Simulation summary

When ordered Al$_{0.5}$In$_{0.5}$As$_{0.25}$Sb$_{0.75}$ (C2) is calculated with PBEsol, the m$_{e}$* is 0.04 mₑ.
When the point defect Br$_\text{C}$ in MAX-phase V$_{2}$GaC (1 in every 8 substituted) is calculated with PBEsol+DMFT, the largest persistent d-electron local moment in the paramagnet is 0.326 μ_B and the largest unscreened (instantaneous) d-shell local moment is 1.854 μ_B.